Calculated properties

Y–Sc co-doped polar o-phase HfO2 (Pca2_1) with Y on 3.12% and Sc on 3.12% of cation sites, compensated by vacancies on 1.56% of O sites, stress-free boundary conditions, one quasirandom Hf30YScO63 simulation cell, whole-cell polarization switching that swaps polar and spacer layers
functional: r2SCAN+rVV10
remark: not checked against measurements; another path to the same state is lower
ferroelectric switching barrier: 100.3 meV per formula unit